DFT results

Task: estimate the DFT-r2SCAN result for Lu3Co9In2 in Cmmm, No. 65.
Answer: E_f -0.2 eV atom⁻¹

Task: estimate the DFT-r2SCAN result for Co3NiSi2 in P21/m, No. 11.
Answer: E_f -0.4 eV atom⁻¹

Task: estimate the r2SCAN+rVV10 result for PbLuO2F in Pnma.
Answer: E_f -3.0 eV atom⁻¹

Task: estimate the DFT-PBE result for Pu3Ru2Ag in P4/mmm, No. 123.
Answer: E_f -0.1 eV atom⁻¹

Q: What does DFT-r2SCAN give for Dy(OH)3 in P63/m, No. 176?
A: The E_f is -2.0 eV atom⁻¹.

Q: What does DFT-PBE give for ZnBeS2 in P41212?
A: The E_f is -0.9 eV atom⁻¹.

Task: estimate the DFT-r2SCAN result for U2BeSi4B3 in Pmm2.
Answer: E_f -0.2 eV atom⁻¹

Task: estimate the DFT-r2SCAN result for Hf(SO4)(SeO3) in Pmn21, No. 31.
Answer: E_f -1.9 eV atom⁻¹

Q: What does DFT-r2SCAN give for CuCo(TeO3)2 in P21/c, No. 14?
A: The E_f is -1.0 eV atom⁻¹.

Q: What does DFT-PBE give for LiCuCdBr4 in I-4?
A: The E_f is -0.9 eV atom⁻¹.

Task: estimate the r2SCAN+rVV10 result for FeI3 in C2/m, No. 12.
Answer: E_f -0.3 eV atom⁻¹

Task: estimate the DFT-r2SCAN result for RbCuF3 in C2/c.
Answer: E_f -2.3 eV atom⁻¹

Q: What does DFT-r2SCAN give for RbBaBr3 in Pnma, No. 62?
A: The E_f is -2.3 eV atom⁻¹.

Q: What does DFT-r2SCAN give for Rb5In4I9 in P-3m1, No. 164?
A: The E_f is -1.2 eV atom⁻¹.

Q: What does DFT-r2SCAN give for Li2Cd2O3 in C2/m, No. 12?
A: The E_f is -1.5 eV atom⁻¹.

Task: estimate the DFT-PBE result for BeSO4·H2O in Cc, No. 9.
Answer: E_f -1.5 eV atom⁻¹
Experimentally, BeSO4(H2O) (phase not stated) has a formation enthalpy of -361 kcal/mol (298 K).

Q: What does DFT-r2SCAN give for OsP3 in P-1, No. 2?
A: The E_f is -0.5 eV atom⁻¹.

Q: What does DFT-r2SCAN give for PdTiF6 in Fm-3m?
A: The E_f is -2.8 eV atom⁻¹.

Q: What does DFT-r2SCAN give for Ba7Al10 in R-3m, No. 166?
A: The E_f is -0.3 eV atom⁻¹.

Task: estimate the r2SCAN+rVV10 result for PdCl2 in Imma, No. 74.
Answer: E_f -0.6 eV atom⁻¹
As measured, PdCl2 (phase not stated) has a formation enthalpy of -198.7 kJ/mol (298 K).

Q: What does r2SCAN+U give for Sr2YUO6 in P21/c, No. 14?
A: The E_f is -3.6 eV atom⁻¹.

Q: What does DFT-r2SCAN give for Na2LiCuF6 in Fm-3m?
A: The E_f is -2.5 eV atom⁻¹.

Q: What does HSEsol give for Li2ZnSiSe4 in P21/c, No. 14?
A: The E_f is -0.9 eV atom⁻¹.

Q: What does DFT-PBE give for cubic ReO3 in Pm-3m, No. 221?
A: The E_f is -1.7 eV atom⁻¹.
When it is measured, the formation enthalpy is -610.9 kJ/mol (cubic, 298 K).